| Compound | Symmetry | System | Method | Result |
|---|---|---|---|---|
| BaAgCuSb2 | P4/nmm | (100) surface, 7.1 Å film | PET-OMat-S (machine-learned potential) | E_surf 0.49 J/m^2 |
| Al6Ag4Ca | P-6m2, No. 187 | cadmium-on-silver substitution (9-fold site), substitution level 1/12 | DFT (PBEsol) | substitution energy E_sub 0.98 eV |